Within G0W0 with the Bethe-Salpeter equation (from r2SCAN), Na$_{2}$ZrTeO$_{6}$ (P2$_{1}$/c) is found to have a G0W0-BSE energy of the first direct exciton of 4.98 eV.

akimotoite (MgSiO3) (R-3) was studied in G0W0 with the Bethe-Salpeter equation (from r2SCAN), where its G0W0-BSE energy of the first direct exciton equals 9.24 eV and its calculated electron–hole binding energy counted in the optical gap E$_{opt}$ equals 0.57 eV.

Within G0W0 with the Bethe-Salpeter equation (from r2SCAN), NaAlVO$_{4}$F (C2/c) is found to have a G0W0-BSE energy of the first direct exciton of 3.76 eV and a calculated electron–hole binding energy counted in the optical gap E$_{opt}$ of 2.36 eV.